Relaxed structures from a DFT study of Nb on Al's site at the 1/2⟨110⟩ 60° dislocation in Al (Fm-3m)

They can include metastable forms and reference structures, such as a clean host or a free molecule. Learned potentials proposed many of the starting structures, and made any amorphous part.

The defect in the dipole's cell (Al629Nb), relaxed in PBEsol with the first 420 atoms held:
630
Lattice="43.3893 0 -0.7098 1.2841 27.7781 0.7352 0 0 8.5178" pbc="T T T"
Al 42.283 10.453 -0.291
Al 39.009 12.646 -0.262
Al 27.617 3.15 -0.191
Al 22.583 3.271 -0.233
Al 24.313 5.518 -0.17
Al 40.767 8.048 -0.192
Al 37.442 10.248 -0.186
Al 36.067 0.99 -0.058
Al 32.639 3.179 -0.118
Al 37.671 3.33 -0.068
Al 29.294 5.449 -0.14
Al 34.268 5.519 -0.109
Al 39.254 5.678 -0.104
Al 26.018 7.792 -0.125
Al 30.944 7.769 -0.119
Al 21.109 7.94 -0.125
Al 35.867 7.873 -0.133
Al 41.154 1.187 -0.003
Al 42.734 3.523 -0.03
Al 2.209 8.272 0.344
Al 3.698 10.674 0.251
Al 0.896 5.864 0.652
Al 2.873 1.386 0.794
Al 4.491 3.717 0.83
Al 39.265 24.295 0.781
Al 44.328 24.488 0.819
Al 40.845 26.63 0.753
Al 41.233 19.77 0.943
Al 42.745 22.14 0.854
Al 8.019 1.49 0.991
Al 42.991 15.171 1.014
Al 39.718 17.365 1.043
Al 18.273 1.177 1.109
Al 13.153 1.408 1.09
Al 9.747 3.768 1.118
Al 6.125 5.994 1.135
Al 41.42 12.756 1.096
Al 38.171 14.949 1.142
Al 25.104 3.194 1.203
Al 20.053 3.373 1.179
Al 14.944 3.61 1.175
Al 21.814 5.596 1.242
Al 43.195 8.152 1.166
Al 39.868 10.345 1.187
Al 36.594 12.546 1.214
Al 33.527 0.907 1.316
Al 30.129 3.143 1.265
Al 35.153 3.246 1.332
Al 26.805 5.466 1.262
Al 31.78 5.468 1.298
Al 36.758 5.592 1.316
Al 16.768 5.804 1.251
Al 41.759 5.77 1.322
Al 11.492 6.012 1.274
Al 28.48 7.762 1.299
Al 33.406 7.808 1.298
Al 23.559 7.853 1.292
Al 18.676 8.045 1.302
Al 38.322 7.954 1.264
Al 13.914 8.303 1.338
Al 35.008 10.167 1.269
Al 38.609 1.086 1.392
Al 40.196 3.424 1.367
Al 9.278 8.399 1.398
Al 15.6 10.571 1.396
Al 17.28 12.84 1.433
Al 10.841 10.766 1.463
Al 12.485 13.056 1.479
Al 14.131 15.335 1.505
Al 9.285 15.421 1.545
Al 2.543 26.828 1.519
Al 4.59 8.361 1.597
Al 6.091 10.733 1.584
Al 7.673 13.087 1.55
Al 4.438 15.35 1.617
Al 1.169 17.57 1.647
Al 6.042 17.709 1.586
Al 10.927 17.733 1.557
Al 2.744 19.945 1.594
Al 12.593 20.028 1.586
Al 7.667 20.05 1.58
Al 4.342 22.299 1.57
Al 14.298 22.302 1.631
Al 9.317 22.37 1.6
Al 5.97 24.639 1.578
Al 7.621 26.969 1.622
Al 2.851 12.971 1.67
Al 16.026 24.549 1.694
Al 10.992 24.67 1.651
Al 12.698 26.944 1.728
Al 1.298 10.569 1.763
Al 17.784 26.762 1.766
Al 1.9 3.621 2.147
Al 38.295 26.529 2.14
Al 0.314 1.288 2.159
Al 3.465 5.945 2.217
Al 41.802 24.394 2.223
Al 43.389 26.731 2.198
Al 5.437 1.463 2.298
Al 43.678 19.864 2.326
Al 40.24 22.048 2.268
Al 7.12 3.751 2.441
Al 43.83 12.869 2.449
Al 42.132 17.473 2.403
Al 38.805 19.665 2.425
Al 15.714 1.298 2.523
Al 10.59 1.477 2.476
Al 42.283 10.453 2.548
Al 40.58 15.061 2.495
Al 27.617 3.15 2.649
Al 22.583 3.271 2.606
Al 17.508 3.488 2.596
Al 12.357 3.721 2.583
Al 40.767 8.048 2.648
Al 39.009 12.646 2.577
Al 32.639 3.179 2.722
Al 29.294 5.449 2.7
Al 24.312 5.518 2.669
Al 34.268 5.519 2.73
Al 19.304 5.694 2.663
Al 39.254 5.678 2.736
Al 14.176 5.92 2.684
Al 8.78 6.023 2.666
Al 26.018 7.792 2.714
Al 30.943 7.769 2.72
Al 21.109 7.94 2.714
Al 35.867 7.873 2.706
Al 16.274 8.166 2.736
Al 37.442 10.248 2.653
Al 36.067 0.99 2.781
Al 41.154 1.187 2.837
Al 37.671 3.33 2.771
Al 42.734 3.523 2.809
Al 11.592 8.408 2.785
Al 17.988 10.436 2.791
Al 13.221 10.698 2.846
Al 6.946 8.365 2.88
Al 8.466 10.761 2.934
Al 14.886 12.964 2.875
Al 10.078 13.096 2.929
Al 11.711 15.399 2.942
Al 5.264 13.044 3.023
Al 6.861 15.402 2.995
Al 3.602 17.651 3.031
Al 8.484 17.739 2.988
Al 13.367 17.689 2.969
Al 5.204 20.01 3.003
Al 15.051 19.967 3.008
Al 10.131 20.057 3.002
Al 1.852 22.226 2.984
Al 6.83 22.35 3.002
Al 11.806 22.353 3.037
Al 3.457 24.572 2.968
Al 8.481 24.676 3.034
Al 5.082 26.911 2.983
Al 3.698 10.674 3.091
Al 2.017 15.271 3.087
Al 13.506 24.626 3.097
Al 10.161 26.978 3.105
Al 2.209 8.272 3.184
Al 15.237 26.868 3.173
Al 0.896 5.864 3.491
Al 2.873 1.386 3.633
Al 39.265 24.295 3.62
Al 40.845 26.63 3.592
Al 4.491 3.717 3.669
Al 42.745 22.14 3.694
Al 44.328 24.488 3.658
Al 8.019 1.49 3.83
Al 41.233 19.77 3.782
Al 18.273 1.177 3.948
Al 13.153 1.408 3.929
Al 41.42 12.756 3.935
Al 42.991 15.171 3.853
Al 39.718 17.365 3.882
Al 25.104 3.194 4.042
Al 20.053 3.373 4.018
Al 14.944 3.61 4.014
Al 9.747 3.768 3.958
Al 6.125 5.994 3.974
Al 43.195 8.152 4.005
Al 39.868 10.345 4.027
Al 38.171 14.949 3.981
Al 30.129 3.143 4.105
Al 26.805 5.466 4.102
Al 31.78 5.468 4.137
Al 21.814 5.596 4.082
Al 16.768 5.804 4.09
Al 11.492 6.012 4.114
Al 28.48 7.762 4.138
Al 33.406 7.808 4.137
Al 23.559 7.853 4.131
Al 18.676 8.045 4.142
Al 38.322 7.954 4.104
Al 35.008 10.167 4.108
Al 36.594 12.546 4.053
Al 33.527 0.907 4.155
Al 38.609 1.086 4.231
Al 35.153 3.246 4.171
Al 40.196 3.424 4.206
Al 36.758 5.592 4.155
Al 41.759 5.77 4.161
Al 13.914 8.303 4.177
Al 9.278 8.399 4.238
Al 15.6 10.571 4.235
Al 10.841 10.766 4.302
Al 17.28 12.84 4.272
Al 12.485 13.056 4.318
Al 14.131 15.335 4.344
Al 4.59 8.361 4.436
Al 6.091 10.733 4.423
Al 7.673 13.087 4.389
Al 9.285 15.421 4.384
Al 6.042 17.709 4.425
Al 10.927 17.733 4.397
Al 2.744 19.945 4.433
Al 12.593 20.028 4.425
Al 7.667 20.05 4.419
Al 4.342 22.299 4.409
Al 9.317 22.37 4.44
Al 5.97 24.639 4.417
Al 2.543 26.828 4.358
Al 2.851 12.971 4.509
Al 4.438 15.35 4.456
Al 1.169 17.57 4.487
Al 14.298 22.302 4.47
Al 16.026 24.549 4.533
Al 10.992 24.67 4.49
Al 7.621 26.969 4.461
Al 1.298 10.569 4.602
Al 17.784 26.762 4.605
Al 12.698 26.944 4.567
Al 0.314 1.288 4.998
Al 1.9 3.621 4.986
Al 38.295 26.529 4.98
Al 43.389 26.731 5.037
Al 5.437 1.463 5.137
Al 3.465 5.945 5.056
Al 40.24 22.048 5.107
Al 41.802 24.394 5.062
Al 42.132 17.473 5.243
Al 43.678 19.864 5.165
Al 10.59 1.477 5.316
Al 7.12 3.751 5.281
Al 43.83 12.869 5.289
Al 40.58 15.061 5.334
Al 38.805 19.665 5.265
Al 15.714 1.298 5.362
Al 22.583 3.271 5.445
Al 17.508 3.488 5.436
Al 12.357 3.721 5.422
Al 42.283 10.453 5.387
Al 39.009 12.646 5.417
Al 27.617 3.15 5.488
Al 29.294 5.449 5.539
Al 24.312 5.518 5.508
Al 19.304 5.694 5.502
Al 14.176 5.92 5.523
Al 8.78 6.023 5.506
Al 35.867 7.873 5.545
Al 40.767 8.048 5.487
Al 37.442 10.248 5.493
Al 36.067 0.99 5.62
Al 32.639 3.179 5.561
Al 37.671 3.33 5.61
Al 42.734 3.523 5.648
Al 34.268 5.519 5.57
Al 39.254 5.678 5.575
Al 26.018 7.792 5.553
Al 30.944 7.769 5.56
Al 21.109 7.94 5.553
Al 16.274 8.166 5.576
Al 11.592 8.408 5.624
Al 17.988 10.436 5.63
Al 41.154 1.187 5.676
Al 6.946 8.365 5.72
Al 13.221 10.698 5.685
Al 14.886 12.964 5.714
Al 8.466 10.761 5.773
Al 10.078 13.096 5.768
Al 6.861 15.402 5.835
Al 11.711 15.399 5.781
Al 8.484 17.739 5.827
Al 13.367 17.689 5.809
Al 5.204 20.01 5.842
Al 15.051 19.967 5.847
Al 10.131 20.057 5.841
Al 1.852 22.226 5.823
Al 6.83 22.35 5.841
Al 3.457 24.572 5.807
Al 5.082 26.911 5.823
Al 3.698 10.674 5.93
Al 5.264 13.044 5.863
Al 2.017 15.271 5.926
Al 3.602 17.651 5.871
Al 11.806 22.353 5.877
Al 13.506 24.626 5.936
Al 8.481 24.676 5.873
Al 10.161 26.978 5.945
Al 2.209 8.272 6.023
Al 15.237 26.868 6.012
Al 0.896 5.864 6.33
Al 40.845 26.63 6.432
Al 2.873 1.386 6.472
Al 4.491 3.717 6.508
Al 42.745 22.14 6.533
Al 39.265 24.295 6.459
Al 44.328 24.488 6.497
Al 41.233 19.77 6.622
Al 8.019 1.49 6.669
Al 42.991 15.171 6.692
Al 39.718 17.365 6.722
Al 18.273 1.177 6.787
Al 13.153 1.408 6.769
Al 9.747 3.768 6.797
Al 6.125 5.994 6.814
Al 43.195 8.152 6.845
Al 41.42 12.756 6.775
Al 38.171 14.949 6.82
Al 30.129 3.143 6.944
Al 25.104 3.194 6.882
Al 20.053 3.373 6.858
Al 14.944 3.61 6.853
Al 26.805 5.466 6.941
Al 21.814 5.596 6.921
Al 16.768 5.804 6.929
Al 38.322 7.954 6.943
Al 35.008 10.167 6.948
Al 39.868 10.345 6.866
Al 36.594 12.546 6.893
Al 33.527 0.907 6.995
Al 35.153 3.246 7.01
Al 40.196 3.424 7.046
Al 31.78 5.468 6.976
Al 36.758 5.592 6.995
Al 41.759 5.77 7
Al 11.493 6.012 6.953
Al 28.48 7.762 6.977
Al 33.406 7.808 6.976
Al 23.559 7.853 6.971
Al 18.676 8.045 6.981
Al 13.914 8.303 7.016
Al 38.609 1.086 7.071
Al 9.278 8.399 7.077
Al 15.6 10.571 7.074
Al 10.841 10.766 7.142
Al 17.28 12.84 7.112
Al 7.673 13.087 7.228
Al 12.485 13.056 7.157
Al 14.131 15.335 7.183
Al 9.285 15.421 7.223
Al 10.927 17.733 7.236
Al 4.342 22.299 7.248
Al 2.543 26.828 7.197
Al 4.59 8.361 7.275
Al 6.091 10.733 7.262
Al 2.851 12.971 7.348
Al 4.438 15.35 7.295
Al 1.169 17.57 7.326
Al 6.042 17.709 7.265
Al 2.744 19.945 7.273
Al 12.593 20.028 7.264
Al 7.667 20.05 7.258
Al 14.298 22.302 7.31
Al 9.317 22.37 7.279
Al 5.97 24.639 7.256
Al 10.992 24.67 7.33
Al 7.621 26.969 7.301
Al 1.298 10.569 7.442
Al 16.026 24.549 7.372
Al 17.784 26.762 7.445
Al 12.698 26.944 7.406
Al 0.314 1.288 7.838
Al 1.9 3.621 7.826
Al 38.295 26.529 7.819
Al 3.465 5.945 7.895
Al 40.24 22.048 7.947
Al 41.802 24.394 7.901
Al 43.389 26.731 7.876
Al 5.437 1.463 7.977
Al 43.678 19.864 8.005
Al 7.12 3.751 8.12
Al 43.83 12.869 8.128
Al 42.132 17.473 8.082
Al 38.805 19.665 8.104
Al 15.714 1.298 8.202
Al 10.59 1.477 8.155
Al 40.58 15.061 8.174
Al 17.508 3.488 8.275
Al 12.357 3.721 8.262
Al 19.304 5.694 8.341
Al 8.78 6.023 8.345
Al 14.176 5.92 8.362
Al 16.274 8.166 8.415
Al 11.592 8.408 8.464
Al 17.988 10.436 8.47
Al 13.221 10.698 8.524
Al 6.946 8.365 8.559
Al 8.466 10.761 8.613
Al 14.886 12.964 8.553
Al 10.078 13.096 8.607
Al 11.711 15.399 8.621
Al 13.367 17.689 8.648
Al 3.457 24.572 8.647
Al 5.264 13.044 8.702
Al 6.861 15.402 8.674
Al 3.602 17.651 8.71
Al 8.484 17.739 8.667
Al 5.204 20.01 8.681
Al 15.051 19.967 8.687
Al 10.131 20.057 8.68
Al 1.852 22.226 8.663
Al 6.83 22.35 8.681
Al 11.806 22.353 8.716
Al 8.481 24.676 8.713
Al 5.082 26.911 8.662
Al 2.017 15.271 8.766
Al 13.506 24.626 8.776
Al 10.161 26.978 8.784
Al 15.237 26.868 8.852
Al 25.914 0.873 -0.266
Al 20.833 1.051 -0.305
Al 30.991 0.854 -0.156
Al 34.173 12.468 -0.155
Al 27.685 10.09 -0.099
Al 32.568 10.111 -0.124
Al 22.816 10.21 -0.08
Al 29.318 12.412 -0.084
Al 30.943 14.734 -0.089
Al 24.49 12.485 -0.044
Al 26.126 14.806 -0.014
Al 24.63 19.449 0.142
Al 27.271 21.825 0.202
Al 28.924 24.065 0.342
Al 23.707 24.175 0.276
Al 32.536 21.831 0.388
Al 25.473 26.398 0.37
Al 30.615 26.344 0.483
Al 34.139 24.112 0.648
Al 35.747 26.436 0.669
Al 37.718 21.953 0.814
Al 23.377 0.948 1.127
Al 36.397 19.547 1.106
Al 28.45 0.843 1.2
Al 34.906 17.146 1.21
Al 25.247 10.129 1.332
Al 30.125 10.087 1.312
Al 31.742 12.424 1.309
Al 33.347 14.774 1.278
Al 20.391 10.309 1.354
Al 26.903 12.424 1.355
Al 22.069 12.572 1.392
Al 28.525 14.744 1.368
Al 23.709 14.826 1.431
Al 30.111 17.078 1.363
Al 31.632 19.451 1.41
Al 18.931 15.109 1.467
Al 25.355 17.076 1.48
Al 20.604 17.38 1.509
Al 15.797 17.611 1.54
Al 26.963 19.415 1.48
Al 22.307 19.645 1.572
Al 17.493 19.885 1.585
Al 29.894 21.811 1.643
Al 24.438 21.875 1.609
Al 19.319 22.13 1.63
Al 26.278 24.074 1.718
Al 21.119 24.326 1.699
Al 28.03 26.343 1.822
Al 22.912 26.506 1.77
Al 31.528 24.076 1.885
Al 33.188 26.364 2.016
Al 35.159 21.87 2.098
Al 36.718 24.198 2.153
Al 20.834 1.05 2.536
Al 37.312 17.25 2.534
Al 25.917 0.876 2.574
Al 35.759 14.849 2.629
Al 30.992 0.856 2.685
Al 27.685 10.094 2.745
Al 32.568 10.111 2.715
Al 34.171 12.47 2.683
Al 32.496 17.091 2.71
Al 34.006 19.453 2.688
Al 22.814 10.206 2.761
Al 29.32 12.414 2.757
Al 24.483 12.476 2.798
Al 19.67 12.703 2.833
Al 26.123 14.746 2.83
Al 30.926 14.749 2.751
Al 21.316 14.965 2.871
Al 16.538 15.232 2.907
Al 27.728 17.098 2.855
Al 22.973 17.216 2.907
Al 18.206 17.503 2.948
Al 29.267 19.453 2.91
Al 24.677 19.47 2.95
Al 19.911 19.774 2.998
Al 27.203 21.794 3.006
Al 21.855 22.009 3.044
Al 16.798 22.227 3.057
Al 23.696 24.195 3.123
Al 18.566 24.446 3.119
Al 32.522 21.821 3.223
Al 28.901 24.069 3.18
Al 25.472 26.404 3.209
Al 20.348 26.638 3.188
Al 30.606 26.334 3.323
Al 34.144 24.106 3.486
Al 35.748 26.436 3.509
Al 37.719 21.952 3.653
Al 36.396 19.545 3.946
Al 28.449 0.842 4.04
Al 23.377 0.947 3.968
Al 34.904 17.147 4.044
Al 31.744 12.423 4.144
Al 33.341 14.777 4.116
Al 25.247 10.128 4.173
Al 30.125 10.085 4.154
Al 20.392 10.31 4.192
Al 26.903 12.419 4.205
Al 22.069 12.575 4.237
Al 28.528 14.74 4.215
Al 30.099 17.087 4.222
Al 31.631 19.443 4.242
Al 23.71 14.828 4.27
Al 18.932 15.108 4.311
Al 25.355 17.083 4.281
Al 20.605 17.378 4.35
Al 15.795 17.61 4.381
Al 26.952 19.448 4.395
Al 22.309 19.645 4.394
Al 17.492 19.885 4.427
Al 24.447 21.872 4.426
Al 29.904 21.814 4.457
Al 19.319 22.131 4.479
Al 21.12 24.325 4.543
Al 26.274 24.066 4.554
Al 22.913 26.5 4.622
Al 31.53 24.071 4.726
Al 28.025 26.332 4.666
Al 35.159 21.869 4.935
Al 33.191 26.362 4.852
Al 36.717 24.196 4.994
Al 25.913 0.867 5.414
Al 20.833 1.051 5.375
Al 37.309 17.25 5.372
Al 30.993 0.853 5.522
Al 34.172 12.468 5.522
Al 35.761 14.848 5.468
Al 32.515 17.079 5.543
Al 34.002 19.453 5.525
Al 27.686 10.087 5.586
Al 32.568 10.11 5.554
Al 22.818 10.209 5.599
Al 29.32 12.407 5.6
Al 24.49 12.483 5.641
Al 30.939 14.733 5.589
Al 19.669 12.702 5.672
Al 26.128 14.803 5.671
Al 21.32 14.966 5.715
Al 16.536 15.233 5.747
Al 27.738 17.147 5.72
Al 22.99 17.217 5.739
Al 18.211 17.507 5.788
Al 24.63 19.46 5.773
Al 29.289 19.477 5.764
Al 19.924 19.775 5.835
Al 27.29 21.833 5.818
Al 21.886 22.004 5.89
Al 16.801 22.227 5.898
Al 28.922 24.058 6.025
Al 23.719 24.152 5.977
Al 18.562 24.453 5.959
Al 25.47 26.391 6.045
Al 20.345 26.638 6.028
Al 32.558 21.834 6.068
Al 30.618 26.338 6.161
Al 34.153 24.115 6.324
Al 35.75 26.439 6.349
Al 37.717 21.952 6.492
Al 23.38 0.944 6.806
Al 36.393 19.547 6.783
Al 28.452 0.846 6.879
Al 34.907 17.143 6.884
Al 25.25 10.13 7.01
Al 30.127 10.082 6.992
Al 20.392 10.311 7.031
Al 31.747 12.421 6.986
Al 26.904 12.452 7.039
Al 33.355 14.769 6.955
Al 30.155 17.056 7.037
Al 22.072 12.579 7.074
Al 23.722 14.846 7.109
Al 28.529 14.776 7.054
Al 18.932 15.111 7.148
Al 25.369 17.166 7.144
Al 31.645 19.447 7.083
Al 20.614 17.378 7.187
Al 15.796 17.61 7.219
Nb 26.931 19.515 7.203
Al 22.3 19.646 7.244
Al 17.495 19.883 7.266
Al 24.722 21.799 7.274
Al 29.918 21.805 7.317
Al 19.312 22.133 7.315
Al 26.312 24.112 7.399
Al 21.131 24.317 7.381
Al 28.046 26.34 7.504
Al 22.911 26.507 7.453
Al 31.544 24.08 7.568
Al 33.192 26.364 7.69
Al 35.16 21.871 7.777
Al 36.715 24.197 7.834
Al 37.309 17.25 8.212
Al 35.762 14.847 8.309
Al 32.52 17.076 8.391
Al 34.002 19.455 8.369
Al 19.669 12.702 8.512
Al 21.32 14.966 8.543
Al 27.744 17.13 8.506
Al 16.535 15.233 8.585
Al 22.988 17.218 8.59
Al 18.213 17.506 8.625
Al 29.301 19.443 8.565
Al 19.923 19.777 8.677
Al 21.881 22.003 8.719
Al 16.801 22.227 8.736
Al 18.563 24.452 8.797
Al 20.343 26.639 8.865
